{"compound": "hexagonal NTiZr2", "space_group": "P63/mmc", "method": "r2SCAN", "formation energy [eV per atom]": -0.92}
{"compound": "tetragonal Dy2InNi2", "space_group": "P4/mbm", "method": "r2SCAN+rVV10", "formation energy [eV per atom]": -0.55}
{"compound": "triclinic Bi3O7V", "space_group": "P-1", "method": "r2SCAN+rVV10", "formation energy [eV per atom]": -1.82}
{"compound": "triclinic Mn3NiO12Y4", "space_group": "P-1", "method": "r2SCAN+U", "formation energy [eV per atom]": -2.95}
{"compound": "monoclinic Li11Sb5Zr", "space_group": "Cm", "method": "r2SCAN", "formation energy [eV per atom]": -0.71}
{"compound": "triclinic As4Cu2O16Zn3", "space_group": "P1", "method": "r2SCAN+U", "formation energy [eV per atom]": -1.28}
{"compound": "rhombohedral Mo6Nb", "space_group": "R-3m", "method": "r2SCAN", "formation energy [eV per atom]": -0.05}
{"compound": "hexagonal CsDyO2", "space_group": "P63/mmc", "method": "r2SCAN", "formation energy [eV per atom]": -2.91}
{"compound": "tetragonal Ba3Lu2O6", "space_group": "I4/mmm", "method": "HSE06", "formation energy [eV per atom]": -3.06}
{"compound": "monoclinic Ag7Al3", "space_group": "C2/m", "method": "r2SCAN", "formation energy [eV per atom]": -0.03}
{"compound": "CuHgMn2O6", "space_group": "C2/m", "method": "HSEsol", "formation energy [eV per atom]": -1.25}
{"compound": "orthorhombic Cd2Se3Zn", "space_group": "Imm2", "method": "r2SCAN+rVV10", "formation energy [eV per atom]": -0.75}